Computed values

crystal, case, functional, remark, result
amorphous In-Zn oxide (In:Zn = 2:1), "O atom (bonded to 4 In; 2.95 Å from the defect) at an O vacancy with one H 2.5 Å away (charge -1; as H on metal; the missing O was bonded to 4 In; the metals nearest to the vacant site are In at 1.6 Å, In at 1.9 Å, In at 2.4 Å, In at 2.6 Å and Zn at 3.6 Å)", HSE06 on r²SCAN geometries, "such values missed their lab check; a learned potential made the glass; it may ionize in a larger cell; metals trap two of the electrons, and in HSE06 such forms are almost never as stable as charge +1", ¹⁷O quadrupole coupling constant (C_Q) -2.62 MHz
Ga2O3 with an amorphous structure, "O atom (bonded to 3 Ga; 3.60 Å from the defect) at an O vacancy holding one H (charge -1; as H on metal; the missing O was bonded to 3 Ga; nearest metals Ga at 2.0 Å, Ga at 2.0 Å, Ga at 2.6 Å, Ga at 2.7 Å and Ga at 3.0 Å)", DFT-r2SCAN, such values missed their lab check; a learned potential made the glass; metals trap two of the electrons, ¹⁷O quadrupole coupling constant (C_Q) 4.51 MHz; ηQ 0.35
a-InGaZnO (In:Ga:Zn = 1:3:6), "O atom (bonded to 1 In and 2 Ga at 1.83 to 2.25 Å), pristine, quenched model 5", r²SCAN with semicore states, such values missed their lab check; a learned potential made the glass, ¹⁷O quadrupole coupling constant (C_Q) 4.83 MHz
amorphous InGaO_x (In/Ga = 2/1), "O atom (bonded to 2 In and 1 Ga at 1.83 to 2.19 Å), pristine, quenched model 3", LAK on r²SCAN geometries, such values missed their lab check; a learned potential made the glass, ¹⁷O quadrupole coupling constant (C_Q) 4.92 MHz
In2O3 with an amorphous structure, "O atom (bonded to 4 In; 2.76 Å from the defect) at an O vacancy (charge +2; the missing O was bonded to 4 In; nearest metals In at 2.4 Å, In at 2.4 Å, In at 2.4 Å, In at 2.5 Å and In at 3.1 Å)", HSE06 on r²SCAN geometries, such values missed their lab check; a learned potential made the glass, ¹⁷O quadrupole coupling constant (C_Q) 4.14 MHz
amorphous InGaO_x (In/Ga = 1/2), "O atom (bonded to 3 Ga; 2.99 Å from the defect) at an O vacancy holding one H (charge +1; as H on metal; the missing O was bonded to 3 Ga; nearest metals Ga at 1.9 Å, Ga at 2.3 Å, Ga at 2.7 Å, Ga at 2.9 Å and Ga at 2.9 Å)", LAK on r²SCAN geometries, such values missed their lab check; a learned potential made the glass, ¹⁷O quadrupole coupling constant (C_Q) 6.21 MHz
amorphous InGaO_x (In/Ga = 3/1), "O atom (of a hydroxyl; neighbours In at 2.08 Å (which has 5 O), In at 2.24 Å (6 O); H at 0.990 Å; 0.99 Å from the defect) at interstitial H (charge -1; as a hydroxyl; nearest metals In at 2.6 Å, In at 2.6 Å, In at 3.0 Å, In at 3.0 Å and Ga at 3.2 Å)", LAK on r²SCAN geometries, "such values missed their lab check; a learned potential made the glass; it may ionize in a larger cell; metals trap two of the electrons, and in HSE06 such forms are almost never as stable as charge +1; includes a lasting rearrangement of the glass", ¹⁷O quadrupole coupling constant (C_Q) 6.16 MHz; ηQ 0.59
amorphous GaZnO_x (Ga/Zn = 1/2), "O atom (bonded to 1 Ga and 2 Zn; 2.80 Å from the defect) at interstitial H (charge -1; as a hydroxyl; nearest metals Zn at 2.3 Å, Zn at 2.4 Å, Zn at 2.6 Å, Zn at 2.7 Å and Ga at 3.0 Å)", DFT-r2SCAN, "such values missed their lab check; a learned potential made the glass; metals trap two of the electrons, and in HSE06 such forms are almost never as stable as charge +1; includes a lasting rearrangement of the glass", ¹⁷O quadrupole coupling constant (C_Q) 5.70 MHz; ηQ 0.50
amorphous GaZnO_x (Ga/Zn = 2/1), "O atom (bonded to 2 Ga and 2 Zn at 1.90 to 2.09 Å), pristine, quenched model 8", r²SCAN with semicore states, such values missed their lab check; a learned potential made the glass, ¹⁷O quadrupole coupling constant (C_Q) -2.10 MHz
amorphous InGaO_x (In/Ga = 1/1), "O atom (bonded to 3 Ga; 2.35 Å from the defect) at an O vacancy holding two H (charge 0; as two H on metals; the missing O was bonded to 2 In and 2 Ga; nearest metals Ga at 2.2 Å, Ga at 2.2 Å, In at 2.3 Å, In at 2.8 Å and In at 3.4 Å)", HSE06 on r²SCAN geometries, such values missed their lab check; a learned potential made the glass, ¹⁷O quadrupole coupling constant (C_Q) 6.26 MHz
a-InGaZnO (In:Ga:Zn = 2:1:2), "O atom (bonded to 3 In and 1 Ga at 2.10 to 2.37 Å), pristine, quenched model 7", LAK on r²SCAN geometries, such values missed their lab check; a learned potential made the glass, ¹⁷O quadrupole coupling constant (C_Q) -1.73 MHz
a-InGaZnO (In:Ga:Zn = 1:1:2), "O atom (bonded to 2 Ga and 1 Zn; 2.83 Å from the defect) at interstitial H (charge +1; as a hydroxyl; nearest metals Zn at 2.4 Å, Zn at 2.6 Å, Ga at 2.6 Å, In at 2.8 Å and Ga at 2.8 Å)", LAK on r²SCAN geometries, such values missed their lab check; a learned potential made the glass, ¹⁷O quadrupole coupling constant (C_Q) 5.11 MHz
a-InGaZnO (In:Ga:Zn = 1:4:1), "O atom (bonded to 2 Ga and 1 Zn; 3.65 Å from the defect) at an O vacancy holding two H (charge +2; as one H on metal and a hydroxyl; the missing O was bonded to 1 In, 1 Ga and 1 Zn; nearest metals Ga at 2.1 Å, Zn at 2.2 Å, In at 2.7 Å, Ga at 2.8 Å and Zn at 3.1 Å)", LAK on r²SCAN geometries, such values missed their lab check; a learned potential made the glass, ¹⁷O quadrupole coupling constant (C_Q) 5.04 MHz
amorphous GaZnO_x (Ga/Zn = 5/1), "O atom (bonded to 3 Ga; 3.76 Å from the defect) at interstitial H (charge -1; as a hydroxyl; nearest metals Ga at 2.4 Å, Ga at 2.6 Å, Zn at 2.7 Å, Ga at 3.0 Å and Ga at 3.2 Å)", HSE06 on r²SCAN geometries, such values missed their lab check; a learned potential made the glass; metals trap two of the electrons; includes a lasting rearrangement of the glass, ¹⁷O quadrupole coupling constant (C_Q) -5.44 MHz
amorphous GaZnO_x (Ga/Zn = 1/1), "O atom (bonded to 2 Ga and 1 Zn at 1.80 to 1.94 Å), pristine, quenched model 8", r²SCAN with semicore states, such values missed their lab check; a learned potential made the glass, ¹⁷O quadrupole coupling constant (C_Q) 5.24 MHz
amorphous InZnO_x (In/Zn = 5/1), "O atom (bonded to 4 In; 2.61 Å from the defect) at an O vacancy (charge +2; the missing O was bonded to 3 In; nearest metals In at 2.3 Å, In at 2.5 Å, In at 2.8 Å, In at 3.2 Å and In at 3.2 Å)", LAK on r²SCAN geometries, "such values missed their lab check; a learned potential made the glass; the sign means little, as η is near 1", ¹⁷O quadrupole coupling constant (C_Q) -3.20 MHz
amorphous In-Ga-Zn oxide (In:Ga:Zn = 4:1:1), "O atom (of a hydroxyl; neighbours In at 2.14 Å (which has 6 O), In at 2.21 Å (5 O); H at 0.985 Å; 0.99 Å from the defect) at interstitial H (charge -1; as a hydroxyl; nearest metals In at 2.6 Å, In at 2.7 Å, In at 2.7 Å, In at 3.0 Å and In at 3.1 Å)", LAK on r²SCAN geometries, "such values missed their lab check; a learned potential made the glass; it may ionize in a larger cell; metals trap two of the electrons, and in HSE06 such forms are almost never as stable as charge +1", ¹⁷O quadrupole coupling constant (C_Q) -5.04 MHz; ηQ 0.57
InGaZnO4 with an amorphous structure, "O atom (bonded to 1 In and 2 Ga; 3.99 Å from the defect) at interstitial H (charge -1; as a hydroxyl; nearest metals Ga at 2.6 Å, Ga at 2.7 Å, In at 2.9 Å, Ga at 3.0 Å and Ga at 3.4 Å)", DFT-r2SCAN, "such values missed their lab check; a learned potential made the glass; metals trap two of the electrons, and in HSE06 such forms are almost never as stable as charge +1; includes a lasting rearrangement of the glass", ¹⁷O quadrupole coupling constant (C_Q) 5.00 MHz; ηQ 0.20
a-InGaZnO (In:Ga:Zn = 3:1:1), "O atom (bonded to 1 In and 2 Ga; 3.96 Å from the defect) at an O vacancy (charge 0; the missing O was bonded to 2 In and 1 Ga; nearest metals In at 1.6 Å, Ga at 1.7 Å, In at 2.2 Å, In at 3.1 Å and Zn at 3.5 Å)", HSE06 on r²SCAN geometries, such values missed their lab check; a learned potential made the glass, ¹⁷O quadrupole coupling constant (C_Q) 3.58 MHz
a-InGaZnO (In:Ga:Zn = 4:2:3), "O atom (bonded to 1 In and 2 Ga; 2.74 Å from the defect) at an O vacancy with one H 2.2 Å away (charge -1; as H on metal; the missing O was bonded to 2 In and 2 Ga; the metals nearest to the vacant site are In at 1.5 Å, Zn at 1.7 Å, In at 2.3 Å, Ga at 2.8 Å and Ga at 3.7 Å)", LAK on r²SCAN geometries, "such values missed their lab check; a learned potential made the glass; metals trap two of the electrons, and in HSE06 such forms are almost never as stable as charge +1", ¹⁷O quadrupole coupling constant (C_Q) 4.94 MHz
a-InGaZnO (In:Ga:Zn = 2:1:3), "O atom (bonded to 1 In, 1 Ga and 1 Zn; 3.71 Å from the defect) at an O vacancy (charge 0; the missing O was bonded to 1 Ga and 2 Zn; nearest metals Ga at 1.4 Å, Zn at 1.5 Å, Zn at 2.1 Å, Zn at 3.1 Å and In at 3.5 Å)", HSE06 on r²SCAN geometries, such values missed their lab check; a learned potential made the glass, ¹⁷O quadrupole coupling constant (C_Q) 3.82 MHz
amorphous In-Ga-Zn oxide (In:Ga:Zn = 3:1:2), "O atom (neighbours In at 2.05 Å (which has 5 O), In at 2.09 Å (6 O), In at 2.13 Å (6 O); 2.41 Å from the defect) at interstitial H (charge -1; as H on metal; nearest metals Zn at 1.7 Å, In at 1.9 Å, In at 2.2 Å, In at 2.8 Å and In at 3.2 Å)", DFT-r2SCAN, such values missed their lab check; a learned potential made the glass; usually not the lowest form at this charge, ¹⁷O quadrupole coupling constant (C_Q) 2.91 MHz; ηQ 0.50
amorphous InZnO_x (In/Zn = 1/2), "O atom (bonded to 2 In and 1 Zn; 1.52 Å from the defect) at interstitial H (charge -1; as a hydroxyl; nearest metals Zn at 2.3 Å, Zn at 2.5 Å, In at 2.6 Å, In at 2.6 Å and In at 2.8 Å)", LAK on r²SCAN geometries, "such values missed their lab check; a learned potential made the glass; it may ionize in a larger cell; metals trap two of the electrons, and in HSE06 such forms are almost never as stable as charge +1; includes a lasting rearrangement of the glass", ¹⁷O quadrupole coupling constant (C_Q) 2.82 MHz
a-InGaZnO (In:Ga:Zn = 5:1:6), "O atom (bonded to 1 In and 3 Zn; 3.82 Å from the defect) at interstitial H (charge +1; as a hydroxyl; nearest metals Zn at 2.4 Å, In at 2.5 Å, In at 2.6 Å, In at 2.7 Å and In at 3.0 Å)", LAK on r²SCAN geometries, such values missed their lab check; a learned potential made the glass; the structure isn't a minimum in HSE06, ¹⁷O quadrupole coupling constant (C_Q) 2.33 MHz